Calculated properties

Within r2SCAN+U, ScMo$_{2}$O$_{6}$ in P2$_{1}$ is found to have a stiffness coefficient c$_{46}$ of -39.3 GPa.

Within r²SCAN, Y3Sc2Mg in P4/mmm is found to have a minimum Y–Mg interatomic distance of 3.34 Å and a minimum Y–Sc interatomic distance of 3.35 Å.

Mg2CuAgBi2 in Pm was studied in r²SCAN, where its plasma frequency ω$_{p}$ equals 2.76 eV, its RMS Fermi velocity equals 6.59 ×10⁵ m/s, its bulk resistivity × electron mean free path equals 44.6 ×10⁻¹⁶ Ω m², its min. plasma freq. equals 2.67 eV, its ħω_p (max) equals 2.88 eV and its resistivity scaling figure of merit ρλ for the best axis equals 40.6 ×10⁻¹⁶ Ω m².

Within r²SCAN, Ag$_{2}$F$_{5}$ in C2/m is found to have an E$_{f}$ of -1.25 eV per atom.

Within r2SCAN+rVV10, RbMnPaSe$_{3}$ in Cmcm is found to have a net magnetization of 0.50 Bohr magnetons per atom.

Within r2SCAN+rVV10, La$_{6}$Ru$_{2}$PdBr$_{3}$ in C2/m is found to have a real part ε$_{1}$ of the complex permittivity for 633 nm light of 6.7 and an Im(ε) at 633 nm of 11.

BaSrIrSi in R3m was studied in r2SCAN+rVV10, where its interband contribution to ε$_{2}$ at 0.5 eV equals 53, its interband contribution to ε$_{2}$ at 0.75 eV equals 30, its interband contribution to ε$_{2}$ at 1 eV equals 18, its interband contribution to ε$_{2}$ at 1.25 eV equals 13, its interband contribution to ε$_{2}$ at 1.5 eV equals 9.2 and its interband contribution to ε$_{2}$ at 2 eV equals 12.

Within r²SCAN, Ba$_{2}$Zn$_{5}$Si$_{3}$ in P4mm is found to have a 450 nm reflectance of 55 %, a 550 nm reflectance of 52 %, a 633 nm reflectance of 50 % and a 650 nm reflectance of 50 %.

Within r2SCAN+SOC, Sc$_{3}$AlO$_{6}$ in Cmc2$_{1}$ is found to have a valence-band spin-splitting energy of 1 meV and a spin-splitting energy ΔE (CB) of 0.00 meV.

Within r²SCAN, PtCd$_{2}$Ga in P6$_{3}$/mmc is found to have an interband contribution to ε$_{2}$ at 3 eV of 16 and an interband contribution to ε$_{2}$ at 5 eV of 5.2.

Ba$_{5}$O$_{4}$ in I4/m was studied in r2SCAN+rVV10, where its stiffness coefficient c$_{16}$ equals 2.4 GPa.

Within r²SCAN, Rb$_{3}$Tb$_{2}$DyO$_{6}$ in C2/m is found to have a number of 4p electrons per rubidium atom in filled states of 5.9, a band center ε_4p − E$_{VBM}$ of occupied Rb states of -9.98 eV, a number of 5d electrons per terbium atom in filled states of 1.3, a band center ε_5d − E$_{VBM}$ of occupied Tb states of -1.59 eV, a number of 5d electrons per dysprosium atom in filled states of 1.3 and a band center ε_5d − E$_{VBM}$ of occupied Dy states of -1.58 eV.